Simulation summary

At the hybrid DFT (HSE06) level, Li3BiO4 (P4_2/mnm, No. 136) shows a calculated band gap of 2.67 eV.

According to hybrid DFT (HSE06), LiMgZnCoMn2O8 (P43) has a calculated band gap of 3.38 eV.

According to r2SCAN+rVV10, LuBiSnO6 (P-1, No. 2) has a calculated band gap of 0.83 eV.

According to hybrid DFT (HSE06), ZnFe2S4 (Pmn2_1, No. 31) has a calculated band gap of 2.28 eV.

According to hybrid DFT (HSE06), InVO4 (Cmcm, No. 63) has a calculated band gap of 4.71 eV.

According to PBE0, SrSiF6 (R-3, No. 148) has a calculated band gap of 10.28 eV.

At the hybrid DFT (HSE06) level, Mg3Te2S (P4_2/mmc, No. 131) shows a calculated band gap of 2.66 eV.

According to hybrid DFT (HSE06), Ba4Mn2As2Te3 (I4/mmm, No. 139) has a calculated band gap of 1.34 eV.